r2SCAN-D4//ωB97X-D3(BJ) gives the gas-phase dissociative ionization e⁻ + MoCp2Me → MoCpMe⁺ + Cp + 2 e⁻ (remark: not checked against measurements) a thermochemical threshold energy at 0 K of 10.04 eV.
RPBE on rescaled rev-vdW-DF2 geometries predicts that out-diffusion of nitrogen at the (111) face of iridium (1.7 N atoms/nm², from its most stable site up to 2.15 Å deep to that on the surface) has an overall barrier (without zero-point energy) of 0.07 eV.